When tetragonal K2PdCl4 (P4/mmm, #123) (+0.75% biaxial strain in the (001) plane) is calculated with PET-OMAD-S+D3(BJ) (machine-learned potential), the E_strained − E_unstrained is 0.334 meV atom⁻¹ and the avg. in-plane stress (+ = tension) is 0.262 GPa.
We ran PET-OMAD-S (machine-learned potential) on orthorhombic KSrVO4 (Pnma, #62) (-1.5% biaxial strain in the (100) plane) and found that its E_strained − E_unstrained is 2.548 meV atom⁻¹ and its avg. in-plane stress (+ = tension) is -1.803 GPa.
We ran PET-OMat-S (machine-learned potential) on monoclinic Co4B3 (C2/c, #15) (+0.5% uniaxial strain along [100]) and found that its E_strained − E_unstrained is 0.211 meV atom⁻¹ and its uniaxial stress (tension positive) is 1.631 GPa.
We ran MACE-MPA-0 (machine-learned potential) on Ag6TeSe5 (P3m1) (-4.5% biaxial strain in the (0001) plane) and found that its E_strained − E_unstrained is 17.37 meV atom⁻¹ and its avg. in-plane stress (+ = tension) is -2.307 GPa.